Si-doped GaAlAs2 (P-4m2, 3.12% of As sites substituted, 6.8×10²⁰ cm⁻³) (ordered-alloy model without spin-orbit coupling, periodic arrangement of neutral dopant atoms, undoped bulk r2SCAN cell dimensions) was studied in r2SCAN (remark: not checked against measurements), where its energy of the zone-centre electron valley measured from the conduction-band edge, without doping equals 0.074 eV, its Gamma-valley energy shift with respect to the CB edge due to doping equals 0.019 eV, its energy of the conduction valley at 0.94 along Γ→M above the CBM, undoped host equals 0.304 eV and its change upon doping in the energy offset from the CBM of the conduction valley at fractional position 0.94 on the path from Γ to M equals -0.016 eV.

Zn-doped GaAlAs2 (P-4m2, 6.25% of Al sites substituted, 6.8×10²⁰ cm⁻³) (ordered-alloy model without spin-orbit coupling, periodic arrangement of neutral dopant atoms, undoped bulk r2SCAN cell dimensions) was studied in TASK on r2SCAN geometries (remark: not checked against measurements), where its energy of the zone-centre electron valley measured from the conduction-band edge, without doping equals 0.160 eV, its Gamma-valley energy shift with respect to the CB edge due to doping equals -0.003 eV, its energy of the conduction valley at 0.94 along Γ→M above the CBM, undoped host equals 0.352 eV and its change upon doping in the energy offset from the CBM of the conduction valley at fractional position 0.94 on the path from Γ to M equals 0.022 eV.

Ge:Cd (Fd-3m, [Cd] = 6.8×10²⁰ cm⁻³, 1.56% of Ge sites) (neutral dopants on a regular lattice, r2SCAN cell of the dopant-free crystal, SOC off, L valley used for the CBM) was studied in HSE06 on r2SCAN geometries (remark: not checked against measurements), where its energy of the zone-centre electron valley measured from the conduction-band edge, without doping equals -0.042 eV, its Gamma-valley energy shift with respect to the CB edge due to doping equals 0.003 eV, its Δ-valley energy at 0.81 Γ–X relative to the CBM (undoped) equals 0.322 eV and its change with doping in the height above the conduction band edge of the valley lying 0.81 of the way from Γ to X equals -0.001 eV.